Al$_{3}$Os$_{2}$ (#139), disorder due to antisite defects, long-range order parameter 0.00, where 1 is ordered and 0 random, begun with parallel moments; GGA-PBEsol (remark: the lattice partly rebuilt itself on relaxing; a cell changed shape, which a film might not allow); mass per unit volume: 10.6 g/cc; volume change relative to the perfect crystal with the same number of lattice sites (uncertainty at least 0.5 percentage points): 5.7 %
T-phase (P42/nmc) HfO$_{2}$ (110) film with 12 layers of metal ions and vacuum on both sides, clean slab, indexed to a 3.6 × 3.6 × 5.2 Å bulk cell; r2SCAN+rVV10 (remark: this method missed its lab check; it may have no barrier to the lower form; only metastable); expansion (+) or contraction (−) of the 1–2 cation layer spacing relative to bulk (numbering starts at the outermost layer, both faces averaged): 7.8 %; expansion (+) or contraction (−) of the 2–3 cation layer spacing relative to bulk (numbering starts at the outermost layer, both faces averaged): 1.5 %; expansion (+) or contraction (−) of the 3–4 cation layer spacing relative to bulk (numbering starts at the outermost layer, both faces averaged): 1.1 %; expansion (+) or contraction (−) of the 4–5 cation layer spacing relative to bulk (numbering starts at the outermost layer, both faces averaged): 0.5 %; expansion (+) or contraction (−) of the 5–6 cation layer spacing relative to bulk (numbering starts at the outermost layer, both faces averaged): 0.2 %; expansion (+) or contraction (−) of the 6–7 cation layer spacing relative to bulk (numbering starts at the outermost layer, both faces averaged): 0.1 %
*SiF$_{4}$ → *SiF$_{3}$ + *F on the Co/Si-terminated CoSi(100) facet; r2SCAN+rVV10//rev-vdW-DF2 (remark: the same calculation in rev-vdW-DF2 missed its lab check; DFT didn't follow the whole path; the slab's lower magnetic state isn't used); activation energy from the adsorbed reactant: 0.93 eV; saddle-point energy with respect to the gaseous reactant: 0.60 eV
2H-molybdenum(IV) selenide (#194), interstitial Zn (Zn$_{\mathrm{i}}$); r2SCAN+rVV10 with HSE06 band edges (remark: a further charge may be stable; a lower state may be missing); highest thermodynamically stable charge state: 2 e; q$_{min}$ (lowest stable charge state): 0.00 e
attack of HF(aq) that breaks the Si–N bond of Si(NH$_{2}$)$_{2}$(OH)-NHSiH$_{3}$ (a cluster representing silicon nitride), explicit solvation by 3 further H2O, 1 mol dm⁻³ etchant, by an associative mechanism; LC-ωPBE-D3(BJ)/SMD//B3LYP-D4 (remark: this method missed its lab check; in ωB97M-V/SMD it lies below a neighboring minimum, so is no barrier from that side); TS2 free energy referenced to the free reactants (H-transfer step, T = 25 °C): -11.4 kJ mol⁻¹; G(TS5) − G(separated reactants) for H transfer at 25 °C: -28.3 kJ mol⁻¹; Gibbs energy of the seventh transition state relative to the separated reactants (Si-N breaks, 25 °C): -14.7 kJ/mol
aqueous oxidation of the Si-Si bond of Si(SiH3)(SnH3)(OH)-SiH3 (a cluster model of SiGeSn) by peracetic acid, stepwise oxidation mechanism, 3 additional explicit waters, etchant concentration 1 mol/L; LC-ωPBE-D3(BJ)/SMD//B3LYP-D4 (remark: this method missed its lab check); free energy of the pre-reaction complex with respect to the isolated reactants at 25 °C: 17.2 kJ mol⁻¹; G$_{rel}$ of the 1st TS (Si–O formation with 2-fold H transfer, 25 °C, separated reactants as reference): 76.9 kJ mol⁻¹; free energy of the adduct intermediate relative to the isolated reactants at 25 °C: 81.4 kJ mol⁻¹; TS2 free energy at 25 °C referenced to infinitely separated reactants (Si-O bond making, Si-Si and O-O bond breaking, 2 H transfers): 106.6 kJ mol⁻¹; product-complex free energy at 25 °C, referenced to the free reactants: -498.0 kJ mol⁻¹
the gas-phase reaction Mo(NtBu)2(NMe2)2 → Mo(NtBu)2(NMe2) + NMe2; r2SCAN-D4//PBE0-D3(BJ) (remark: not checked against measurements); BDE at 298 K: 297.6 kJ mol⁻¹
hydrogen-passivated silicon (001) 2×1 surface having SB steps without rebonded edge atoms, reaction Si2H6(g) + H* → Si2H5* + H2(g) (exchange with a surface group; the molecule's Si atom gives one of its own H atoms to the leaving group, and takes the surface's) at a surface Si atom at a step's edge, surface cell area 4.73 nm²; transition-state theory on HSE06-D3(BJ)//r2SCAN+rVV10 (remark: not checked against measurements); common logarithm of the barrier-crossing frequency per free site, in s⁻¹, from the gas at 1 Torr and 400 °C: -8.9; common logarithm of the barrier-crossing frequency per free site, in s⁻¹, from the gas at 1 Torr and 600 °C: -5.9; common logarithm of the barrier-crossing frequency per free site, in s⁻¹, from the gas at 1 Torr and 800 °C: -3.9; common logarithm of the barrier-crossing frequency per free site, in s⁻¹, from the gas at 1 Torr and 1000 °C: -2.6; log10 k (s⁻¹) for barrier crossing from the adsorbed state, 400 °C: -1.8; log10 k (s⁻¹) for barrier crossing from the adsorbed state, 600 °C: 1.7
atomic H adsorbed on Al/Ni-terminated NiAl(110) precovered with 1.8 Ni(Cp) per nm², 1.64 nm² surface supercell; rev-vdW-DF2 (remark: this method missed its lab check on clean surfaces); H$_{2}$(g)-referenced formation energy: -0.40 eV
gaseous PtBr(CO), name: bromo(carbonyl)platinum; ωB97M-V without VV10//ωB97X-D3(BJ) (remark: not checked against measurements); isotropic static electronic polarizability: 11.0 Å3
amorphous multicomponent oxide with In, Ga and Zn cations in a mole ratio of 2:3:1, O atom (bonded to 3 Ga at 1.85 to 1.93 Å), melt-quench model no. 2, without defects; r2SCAN with semicore states (remark: such values missed their lab check; a learned potential made the glass); nuclear quadrupole coupling constant C_Q of ¹⁷O: 4.78 MHz
amorphous GaZnO_x (Ga/Zn = 1/1), Zn atom (neighbours O at 1.84, 1.89 and 2.13 Å; nearest metal Ga at 2.72 Å; 2.14 Å from the defect) at an O vacancy holding one H (charge 0; as H on metal; the missing O was bonded to 2 Ga and 2 Zn; nearest metals Ga at 1.6 Å, Ga at 1.7 Å, Zn at 2.1 Å, Zn at 2.4 Å and Zn at 2.9 Å); r2SCAN meta-GGA (remark: not checked against measurements; a learned potential made the glass; the isotropic part lacks core polarization; this form is never the stable one in HSE06); contact hyperfine coupling to the Zn-67 nucleus: 103 MHz; principal ⁶⁷Zn HFCC (smallest in magnitude): 93.0 MHz; zinc-67 principal hyperfine parameter A of intermediate magnitude: 96.0 MHz; principal value of A(⁶⁷Zn) with the largest magnitude: 119 MHz
gas-phase reaction AlMe2Cl(SMe2) → AlMe2Cl + Me2S; ωB97M(2)//PBE0-D3(BJ) (remark: this method missed its lab check); BDE at 298 K: 86.7 kJ mol⁻¹
α-cristobalite SiO$_{2}$(101) surface with 4.9 single silanol groups per nm², N atom (in C8H18MoN2; bonded to C and Mo; accepting an H bond from O; one of 2 alike) of the adsorbed product of the step O-Mo(NtBu)2(NMe2)* + H → O-Mo(NtBu)2* + HNMe2 (earlier: Mo(NtBu)2(NMe2)2 binds at O-H and loses NMe2 as HNMe2), adsorption density 0.61 nm⁻²; r2SCAN ΔSCF on r2SCAN+rVV10 geometries (remark: its lab check passed, but had no case like this; the product may have lower forms); BE(N 1s) relative to E$_{vac}$ of the surface prior to adsorption (single-line experimental calibration): 402.83 eV
gaseous La(vinyl)Cl2, name: dichloro(vinyl)lanthanum; ωB97M-V//ωB97X-D3(BJ); C 2p contribution to the orbital from which the electron is removed in vertical ionisation: 58 %; La 5d contribution to the orbital from which the electron is removed in vertical ionisation: 13 %; H 1s contribution to the orbital from which the electron is removed in vertical ionisation: 10 %; C 2s contribution to the orbital from which the electron is removed in vertical ionisation: 8 %; Cl 3p contribution to the orbital from which the electron is removed in vertical ionisation: 4 %; fraction of the vertically ionized orbital outside the occupied free-atom shells: 4 %
aqueous YCl$_{2}$(H$_{2}$O)-OY(OH)$_{2}$(H$_{2}$O) + OH⁻ reaction (Y–O cleavage, Y$_{2}$O$_{3}$ cluster model), 3 additional explicit water molecules, 1 M etchant, hydrolysis; r2SCAN-D4/SMD//B3LYP-D4 (remark: this method missed its lab check; rough, as its top isn't a saddle; the metal has fewer neighbors than in many solids, so may react far more easily than its film; the metal may hold too few waters; ωB97M-V's barriers on metals are below measured ones; forms with a further bridge, which can be much lower, were left out); overall free-energy barrier ΔG‡ (25 °C, largest climb from the reactants or any earlier minimum): 47.8 kJ mol⁻¹; common logarithm of the transition-state theory (TST) rate per bond per second in 1 molar etchant at 25 °C: 4.4
Cu (Fm-3m), B-Cl pair (interstitial B and Cl on Cu's site), 108-site supercell; r2SCAN meta-GGA; d(B–Cl) in the lowest-energy structure found: 3.39 Å
amorphous multicomponent oxide with In, Ga and Zn cations in a mole ratio of 1:4:1, O atom (bonded to 2 In and 1 Ga; 4.00 Å from the defect) at an O vacancy (charge +2; the missing O was bonded to 1 In and 2 Ga; nearest metals In at 2.2 Å, Ga at 2.7 Å, Ga at 2.8 Å, In at 3.3 Å and Ga at 3.5 Å); r2SCAN meta-GGA (remark: such values missed their lab check; a learned potential made the glass); nuclear quadrupole coupling constant C_Q of ¹⁷O: 4.47 MHz; EFG asymmetry parameter η: 0.75
near-interface N vacancy in SiO$_{2}$/GaN(1$\bar{1}$00), 0.6 angstroms inside the GaN from interface 2, at a site with 3 Ga and 1 Si bonds; TASK (remark: one site in one model; the defect moves or rebonds away from this site; the same calculation in HSE06 missed its lab check); +1/-1 CTL relative to the GaN VBM: 2.52 eV
non-crystalline Ta$_{3}$N$_{5}$, reaction Ta-N + H2O → Ta-OH + H-N of one molecule with one Ta-N bond, local geometry of one bond selected for a low transition state: length 2.06 Å, Ta–N–Ta angles involving it 103° and 119°, 6 N nearest neighbours at the attacked Ta, 3 Ta at the leaving N; PBE0-D3(BJ) on r2SCAN+rVV10 geometries (remark: not checked against measurements; a learned potential made the glass; other bonds change too; the search is unsure in glasses with a metal); insertion energy of the intact molecule from the gas phase to a site beside the bond in the empty glass: -0.53 eV
amorphous In-Ga-Zn oxide (In:Ga:Zn = 3:1:1), 11 O atoms (those within 4 Å of the defect) at an O vacancy (charge 0; the missing O was bonded to 4 In; nearest metals In at 1.9 Å, In at 2.0 Å, In at 2.6 Å, In at 2.6 Å and In at 3.6 Å); r2SCAN meta-GGA (remark: not checked against measurements; a learned potential made the glass); initial-state ⟨E$_{B}$(defect) − E$_{B}$(no defect)⟩ for the O 1s level of the same atoms: 0.10 eV
wolfram (#229), Cl interstitial at the 1/2⟨111⟩ edge dislocation, b = 1/2⟨111⟩, line direction ⟨112⟩, slip plane (110), defect spacing of 7.7 Å along the line; RPBE on PBEsol geometries (remark: the same calculation in r2SCAN missed its lab check); segregation energy to the dislocation, sign chosen so that positive means attraction: 5.96 eV
gas-phase reaction Si(OCH3)3(CH2CH2CH3) + cyclo[OSiH2OSiH2OSiH2] → Si(OCH3)2(CH2CH2CH3)(OSiH2OSiH2OSiH2OCH3), second reactant: a molecular model of a siloxane ring of three Si; surface modeled: silica; r2SCAN-D4//ωB97X-D3(BJ) (remark: not checked against measurements; a lower saddle may exist); 298 K enthalpy of the transition structure for elementary step 2 of 2 on the singlet PES relative to infinitely separated reactants: 36.7 kJ mol⁻¹
the gas-phase reaction Cu(acac)2 → Cu(acac) + acac, acac: acetylacetonato; PBE0-D3(BJ) (remark: not checked against measurements); BDE at 298 K: 305.1 kJ mol⁻¹; reaction entropy at 298 K and 1 bar: 205 J/(mol K)